Calculations on a tellurium-on-sulfur substitution (site 1 of 2) in 4Hb-tantalum disulphide in P6₃/mmc (substitution level 1/24) with r2SCAN+D3(BJ)-ATM yield a DOS within ~0.4 eV of EF of 0.510 states/eV per atom.
Calculations on V substituting for Ru in Ca6RuO8 in Fm-3m (1 in 4) with r2SCAN+rVV10 yield a DOS within ~0.4 eV of EF of 0.195 states/eV per atom, a DOS spin polarization near EF of -27.99 %, a total spin moment per cell of 6.335 μ_B and a highest spin magnetic moment among all atomic sites of 1.245 μ_B.
With optB88-vdW, we obtain for a tin-on-zinc substitution (6-fold site) in cubic NZn₃Zr₃ in Fd-3m (substitution level 1/12) a DOS within ~0.4 eV of EF of 0.641 states/eV per atom.
Calculations on tetragonal Si₂TaZr₂ in P4/mbm with DFT-PBEsol (remark: doubtful: the average over energy may be far from the value at the Fermi level itself, and can even change the other way) yield a DOS within ~0.4 eV of EF of 0.470 states/eV per atom.
Calculations on Mo4CoGaS8 in F-43m with DFT (r2SCAN) yield a DOS within ~0.4 eV of EF of 0.314 states/eV per atom, a DOS spin polarization near EF of -81.61 % and a highest spin magnetic moment among all atomic sites of 1.185 μ_B.
Calculations on Ba5Al6 in P-6m2 with hybrid DFT (HSE06) yield a DOS within ~0.4 eV of EF of 0.564 states/eV per atom.
Calculations on a mercury-on-gallium substitution in D03 Fe₃Ga (25% Hg substitution) with HISS (remark: doubtful: the average over energy may be far from the value at the Fermi level itself, and can even change the other way) yield a DOS within ~0.4 eV of EF of 0.342 states/eV per atom and a DOS spin polarization near EF of -30.92 %.
Calculations on a neutral Sn-on-Si antisite (next to 4 Ge) in SnSi7C2Ge6 in Imm2 (32-atom cell) with GFN1-xTB (tight binding) yield a DOS within ~0.4 eV of EF of 0.276 states/eV per atom.
Calculations on tetragonal AgHfTa in P4/nmm with DFT (r2SCAN) yield a DOS within ~0.4 eV of EF of 0.779 states/eV per atom.
Calculations on a manganese-on-ruthenium substitution in tetragonal Ir₃Ru₂Zn in P4/mmm (25% Mn substitution) with mBEEF yield a DOS within ~0.4 eV of EF of 0.758 states/eV per atom, a DOS spin polarization near EF of 15.52 %, a total spin moment per cell of 1.859 μ_B and a highest spin magnetic moment among all atomic sites of 3.070 μ_B.
With DFT (r2SCAN), we obtain for monoclinic C₂Fe₅V in P2₁ (remark: doubtful) a DOS within ~0.4 eV of EF of 0.601 states/eV per atom, a DOS spin polarization near EF of -30.33 %, a highest spin magnetic moment among all atomic sites of 2.560 μ_B and a ΔE_mix vs. Pnma V₃C and Pnma Fe₃C of -7.955 meV atom⁻¹.
With DFT-PBEsol, we obtain for MgCuIn4 in I4/mcm a DOS within ~0.4 eV of EF of 0.322 states/eV per atom.
Calculations on lautite (AsCuS) in Pnma with r2SCAN+SOC yield a DOS within ~0.4 eV of EF of 0.073 states/eV per atom.
With DFT-PBEsol, we obtain for a neutral iron vacancy in cubic strontium ferrate(IV) (35-atom supercell) a DOS within ~0.4 eV of EF of 0.213 states/eV per atom, a DOS spin polarization near EF of -17.37 %, a total spin moment per cell of 19.96 μ_B and a highest spin magnetic moment among all atomic sites of 2.379 μ_B.
With hybrid DFT (HSE06), we obtain for a neutral Au vacancy in Nb5Au2 in I4/mmm (35-atom cell) a DOS within ~0.4 eV of EF of 0.744 states/eV per atom.
With MGGAC, we obtain for an indium-on-zinc substitution in tetragonal Ag₅SbZn in P4/mmm (25% In substitution) (remark: doubtful) a DOS within ~0.4 eV of EF of 0.320 states/eV per atom.
With HISS, we obtain for a neutral copper antisite on the arsenic site in cubic AsCuPd₂ in Fm-3m (32-atom supercell) a DOS within ~0.4 eV of EF of 0.296 states/eV per atom.
Calculations on a neutral indium vacancy (next to 6 In and 8 Pd) in tetragonal HfIn₄Pd₅ in P4/mmm (40-atom supercell) with DFT-PBEsol yield a DOS within ~0.4 eV of EF of 0.435 states/eV per atom.
With hybrid DFT (HSE06), we obtain for a neutral Mn-on-Rh antisite in Hf2MnRh in P4/mmm (32-atom cell) a DOS within ~0.4 eV of EF of 0.210 states/eV per atom.
Calculations on neutral interstitial hydrogen in orthorhombic MoSi₃Ti₄ in Cmmm (32-atom supercell) with DFT (r2SCAN) yield a DOS within ~0.4 eV of EF of 0.696 states/eV per atom.
With DFT-PBEsol, we obtain for monoclinic Ge₂NiSr in P2/m a DOS within ~0.4 eV of EF of 0.501 states/eV per atom.
With DFT-PBEsol, we obtain for monoclinic C₄Hf₄MoN₂Nb in C2 a DOS within ~0.4 eV of EF of 0.358 states/eV per atom and a ΔE_mix vs. Amm2 Hf₄NbMoN₆ and Amm2 Hf₄NbMoC₆ of -1.258 meV atom⁻¹.
With WC, we obtain for tetragonal CuIrSc₂ in P4/mmm a DOS within ~0.4 eV of EF of 0.619 states/eV per atom.
Calculations on orthorhombic Ge₃IrSr in Fmm2 with rMS-RPBEl yield a DOS within ~0.4 eV of EF of 0.367 states/eV per atom.